DFT results

* single O atom inserted into amorphous WSi2, individual cell, minimum-energy site, local environment: Si at 1.76, 1.77, 1.77 Å: DFT-r2SCAN (remark: a learned potential made the glass) Bader charge of O -1.74 e, rough partial volume of O 2.5 Å³, largest displacement of a host atom (one of W) 0.21 Å
* gas-phase reaction Mo(OtBu)4 → Mo(OtBu)3 + OtBu: r²SCAN-D4//PBE0-D3(BJ) (remark: not checked against measurements; a ground state's spin is unsure) bond dissociation enthalpy at 298 K 316.3 kJ/mol
* IGZO (P2/m), Sb dopant on a Ga site, cation-ordered supercell, global-minimum configuration found per charge state: DD-r²SCAN (remark: not checked against measurements) relaxation volume (charge +2, Fermi level at the valence band top) 11.9 Å³, relaxation volume (charge +2, Fermi level at the conduction band bottom) 19.3 Å³, slope of the formation energy with tensile biaxial strain in the (001) plane (charge +2, Fermi level at the valence band top) 51 meV/%, slope of the formation energy with tensile strain under uniaxial stress along [100] (charge +2, Fermi level at the valence band top) -10 meV/%
* reaction RhO(Cp)* → RhO* + (Cp)* on Rh(111): rev-vdW-DF2 (remark: this method puts whole depositions too far uphill) reaction energy (each species adsorbed separately) 0.07 eV
* missing O atom near the interface of amorphous SiO2 with amorphous InGaZnO4, atomistic model 2, 2-coordinated site (all Si) in amorphous SiO2, 2.9 Å away from interface 1: HISS (remark: one site in one model; includes a wider rearrangement of the stack; the carrier is trapped on other atoms nearby; not converged with the cell's size; the same calculation in HSE06 missed its lab check) transition level above valence band of amorphous InGaZnO4 (+2/0) 2.64 eV
* 2H-tungsten disulfide (P63/mmc), Cl dopant on a S site: G₀W₀@r²SCAN + r²SCAN+rVV10 relaxation energies (remark: not converged with the cell's size; not checked against measurements) transition level above valence band (+1/0) 1.12 eV
* Sr3Au2 (R-3), r2SCAN-relaxed structure: DFT-r2SCAN product ρλ of resistivity and mean free path (constant mean free path, along a) 41.0 ×10⁻¹⁶ Ω m², product ρλ of resistivity and mean free path (constant mean free path, along c) 26.2 ×10⁻¹⁶ Ω m², product ρλ of resistivity and mean free path (constant mean free path, from the conductivity's mean over directions) 34.5 ×10⁻¹⁶ Ω m²
* dissociation of adsorbed CH3C(C)CH3 into adsorbed CH3C(C)CH2 and H on Ru(10-11): harmonic transition-state theory on RPBE//rev-vdW-DF2 log10 of the forward rate constant in s⁻¹ (200 °C) 8.9, log10 of the forward rate constant in s⁻¹ (300 °C) 9.5, log10 of the forward rate constant in s⁻¹ (400 °C) 10.0, log10 of the backward rate constant in s⁻¹ (300 °C, per site at unit coverages) 7.3
* reaction HMe-amd* → Me-amd* + H* on Al-terminated RuAl(100), HMe-amd: N,N'-dimethylacetamidine, Me-amd: N,N'-dimethylacetamidinate: RPBE//rev-vdW-DF2 (remark: not checked against measurements) reaction energy (each species adsorbed separately) -0.99 eV
* gaseous Mg(NEtMe)(OH), name: (ethylmethylamido)(hydroxo)magnesium: ωB97X-D3(BJ) zero-point energy 3.320 eV
* amorphous fluorinated silicon oxide (SiOF) with 7 at.% fluorine (simulation cell Si36F8O68), one Xe atom, saddle-point configuration at one amorphous cell's Si7O7 ring bottleneck, nearest atom 2.47 Å from the center in the gas-free matrix, minimum penetrant–matrix distance Xe–O 2.94 Å: r²SCAN+rVV10 (remark: the glass is a bond-switching model) Bader charge of Xe 0.05 e, largest displacement of an atom of the glass 0.50 Å, strain energy of the glass 0.49 eV
* copper (Fm-3m), foreign Mo atom on the (100) crystal face, on unreconstructed stepped (9 -1 1) with 11.4 Å terraces and step edges parallel to [011], one Mo every 7.6 Å along the step direction: r²SCAN+rVV10 on rescaled PBEsol geometries (remark: not checked against measurements; a single point with large forces left, so relaxing it would change the energy; relaxed with another moment than this method's) binding energy to the step (from its best terrace site to its best step site, positive if it gathers at steps) 0.24 eV, change in the step energy per length (on moving the Mo from the terrace to the step) -32 meV/Å, log10 of the ratio of its best step site's occupancy to its best terrace site's (dilute Boltzmann estimate at 25 °C) 4.1, log10 of the ratio of its best step site's occupancy to its best terrace site's (dilute Boltzmann estimate at 200 °C) 2.6, log10 of the ratio of its best step site's occupancy to its best terrace site's (dilute Boltzmann estimate at 400 °C) 1.8
* aqueous oxidation of the Si-H bond of Si(NH2)3-H (a cluster model of hydrogen-rich nitride or polysilazane) by H2O2, stepwise oxidation mechanism, 3 additional explicit waters, etchant concentration 1 mol/L: ωB97M-V/SMD//B3LYP-D4 (remark: this method missed its lab check; the vibrations don't confirm a saddle) Gibbs energy of the first transition state relative to the separated reactants (Si-O forms, 25 °C) 55.6 kJ/mol
* As-doped wurtzite Al0.75Sc0.25N (2.08% anion substitution), σ = 0, monodomain, single SQS configuration, Al36Sc12N47As: r²SCAN+rVV10 clamped-ion piezoelectric constant e33 -0.48 C/m², internal-strain part of the piezoelectric constant e33 2.64 C/m², clamped-ion elastic constant C33 386 GPa
* hexagonal germanium dioxide, Si in an interstitial position: DD-RSH-CAM (remark: this charge state isn't settled) distance from the Si atom to its nearest neighbour, O (charge 0) 1.59 Å
* an extra Al atom in organosilicate glass (SiCOH) with CH2 as a quarter of its bridges, charge 0, mean over cells' lowest sites: HSE06 on r²SCAN geometries (remark: not checked against measurements; the glass is a bond-switching model) solution energy (against a free Al atom) -1.20 eV
* gas-phase ion-pair formation e⁻ + TiMeCl3 → TiMeCl2⁺ + Cl⁻ + e⁻: PBE0-D3(BJ)//ωB97X-D3(BJ) (remark: not checked against measurements) thermochemical threshold energy at 0 K 8.88 eV
* 2H-tungsten diselenide, Ru in an interstitial position, chemical potentials referenced to the elemental phases: r²SCAN+rVV10 with HSE06 band edges (remark: a lower state may be missing; not checked against measurements) formation energy with Fermi level in mid gap 3.78 eV, most stable charge with Fermi level in mid gap 0.00 e
* the gas-phase reaction VMeCl3 → VCl3 + Me: a collision-limit estimate on ωB97M(2)//PBE0-D3(BJ) (remark: not checked against measurements) log10 of an upper bound on the high-pressure rate constant in s⁻¹ (200 °C) -3.0, log10 of an upper bound on the high-pressure rate constant in s⁻¹ (300 °C) 0.6, log10 of an upper bound on the high-pressure rate constant in s⁻¹ (400 °C) 3.1
* wurtzite AlN containing 16.7 at.% indium relative to total cations, (0001) monodomain film, in-plane biaxial strain +1%, a single quasi-random Al40In8N48 configuration: DFT-PBEsol (remark: not checked against measurements) piezoelectric constant e33 1.58 C/m², piezoelectric constant e31 -0.56 C/m², piezoelectric constant e15 -0.31 C/m², piezoelectric constant e31,f of a clamped film -1.07 C/m²
* As in place of one Si atom 0.6 Å below the Ni-terminated δ-Ni2Si(100) surface, axes b < a < c, As relaxes off the site: RPBE on rescaled rev-vdW-DF2 geometries (remark: the same calculation in rev-vdW-DF2 missed its lab check on pure metals) segregation energy (from the like site 3.5 Å deep, negative if this site is favored) -1.29 eV
* CoSi2 (Fm-3m), free-standing 0.75 nm thick (110) film, 4 atomic layers, with 5 H atoms/nm² adsorbed in an ordered layer on the top face: RPBE on rescaled r²SCAN geometries density of states at the Fermi level (per atom of the conductor) 0.607 states/(eV atom)
* surface reaction AlH3I* + ScI2* ⟶ AlH2I* + ScHI2* on the Al/Sc-terminated Al3Sc(111) slab: r²SCAN+rVV10//rev-vdW-DF2 (remark: this method puts whole depositions too far uphill; a pose with a barely broken bond is lower) reaction energy (each species adsorbed separately) -0.59 eV
* β-Si3N4(0001) with surface densities of 6.0 nm⁻² for NH2 and 6.0 nm⁻² for NH, band of the torsion of CH3 bonded to N (mixed with the torsion of CH3 bonded to C; 2 modes per cell) at the reacting site after the step N-H* + Hf(NEtMe)4 → N-Hf(NEtMe)3* + HNEtMe, A_cell = 1.5 nm²: rev-vdW-DF2 (remark: such values missed their lab check in r2SCAN+rVV10; the product may have lower forms; less sure, as it couples to atoms that were held) harmonic wavenumber (intensity-weighted mean) 311 cm-1
* aqueous oxidation of the Si-Si bond of SiH2-SiH2 in the ring SiH2(SiH2)3 (a cluster model of amorphous silicon) by HO2⁻, stepwise oxidation mechanism, 3 additional explicit waters, etchant concentration 1 mol/L: DLPNO-CCSD(T)/CBS//B3LYP-D4 plus ωB97M-V/SMD solvation (remark: this method missed its lab check; the change with temperature is unreliable) log10 of the Eyring rate per bond in s⁻¹ (80 °C, 1 mol/L of etchant) 7.2
* monoclinic gallium oxide, Mo dopant on a Ga site, 4i site, CN = 4 (O), mean d = 1.85 Å: r²SCAN with HSE06 band edges (remark: less sure for a partly filled d or f shell; an unsure finite-size correction; the host's gap may be too narrow) transition level above valence band (+3/+2) 1.77 eV, transition level below conduction band (+3/+2) 2.43 eV
* pseudomorphic Ag/Rh(100), film thickness 1 ML: r²SCAN+rVV10 work function 4.50 eV, shortest distance from the first layer to substrate Rh 2.85 Å, Bader charge per atom of the first layer 0.02 e, magnitude of the top layer's Hirshfeld spin moment per atom 0.00 μB, top layer's d-band centre relative to the Fermi level -4.21 eV
* an O vacancy in amorphous In-Ga oxide (In:Ga = 1:1), 180-atom sample no. 1, Fermi level at the conduction band minimum, against ½O2: DFT-HSE06 (remark: a learned potential made the glass; not checked against measurements; corrected for the glass's own relaxation) formation energy at the most stable site (charge +2) 1.69 eV
* Zr(NMe2)4 adsorbed on Si(100)-(2×1), with one H on each dimer atom, non-dissociative adsorption, θ = 0.85 nm⁻²: rev-vdW-DF2//r²SCAN+rVV10 (remark: not checked against measurements) adsorption energy (negative if bound) -0.64 eV
* fluorinated monoclinic ZrO2(-111), with 18.0 F per nm², etch step HBr(g) → Br (on 1 Zr) + H (on 1 O) (HBr splitting its H-Br bond, starting over Zr and O), 1.33 nm² cell: HSE06-D3(BJ)//r²SCAN+rVV10 (remark: the surface is metastable, as it has a lower form) computed gap of the thin slab with its surface states (before the step) 5.85 eV, highest occupied level of the slab (before the step, relative to vacuum) -10.49 eV, lowest unoccupied level of the slab (before the step, relative to vacuum) -4.64 eV, computed gap of the thin slab with its surface states (at the transition state) 4.00 eV
* the reaction star-C4* → CCC* + C* on Al/Rh-terminated RhAl(110), star-C4: three bare carbon atoms around a fourth: rev-vdW-DF2 C-C distance in the transition state (breaking bond) 2.17 Å, magnitude of the transition state's imaginary frequency (rigid slab) 349 cm-1, net Bader charge on the adsorbate in the transition state -2.10 e, zero-point correction to the forward barrier -0.05 eV
* NH at an tellurium site in freestanding monolayer 2H-MoTe2: r²SCAN+rVV10 (remark: not checked against measurements) formation energy when neutral (from N2 gas, H2 gas and solid Te) -0.33 eV